Calculated properties

PBEsol gives BaPdP (P63/mmc, #194) (remark: without LO-TO splitting) a highest-frequency Γ mode without LO–TO splitting of 283 cm^-1.